Calculations on Nb2Be3Si (R-3m) with r2SCAN yield a modulus of elasticity in shear of 159 GPa and a Young's modulus of elasticity of 371 GPa.